Computed values

According to PBEsol+DMFT at 600 K with a fixed double counting, Ni<sub>2</sub>CrSe<sub>3</sub> (space group Pmmn, no. 59) (double counting: fixed, kelvin: 600) has a magnetic-ion contribution to the states at the poorer edge of the DMFT gap (0 if there is no gap or a wide band sets it) of 0.00 %.

According to r2SCAN+DMFT at 600 K, KBa3La4V8O24 (space group P4/mmm) (double counting: following, bands: r2scan, kelvin: 600) has a magnetic-ion contribution to the states at the poorer edge of the DMFT gap (0 if there is no gap or a wide band sets it) of 0.00 %.